* YPd2Si2, (100) film, about 8 Å thick, with Pt for the outermost Pd: HSEsol work function 4.4 eV
* Pt (platinum) (I4/mmm), (110) surface plane, 16.6 Å slab: SevenNet-l3i5 (machine-learned potential) surface energy 1.3 J/m² [measured: Pt (Fm-3m): mean surface energy 2.28 J/m² (at the melting point)]
* ZnIn$_{2}$Se$_{4}$ (zinc indium selenide) (P3m1), 2D sheet, 1-layer: DFT-LDA (remark: doubtful: it includes the strain energy of another functional's geometry) formation energy -0.4 eV per atom
* ordered AlP$_{0.5}$As$_{0.5}$ (C222), substitutional Sn on the As site (SnAs) (site 2 of 2), substitution level 1/18: GGA-PBEsol (remark: doubtful: the moment doesn't fit the electron count, so bands are partly filled on this k-mesh) net spin moment of the cell 0.779 μB, largest spin moment on one atom 0.128 μB
* HfTi$_{4}$W (Cmmm): HISS density of states within about 0.4 eV of the Fermi level 0.733 states/eV per atom, energy of mixing from Ti5W and Hf5W in the Cmmm structure 15.91 meV/atom
* AsBiRh$_{2}$ (P2$_{1}$/c): r2SCAN+SOC volume 19 Å³ per atom
* Cl$_{4}$GaOTa (C2), 2D sheet, 1-layer: TM ionization potential 6.9 eV
* tetragonal CoNa₂O₄Sr (100) surface (I4̄, tetragonal), 5.7 Å slab: GGA-PBEsol net magnetic moment 0.4 μB per atom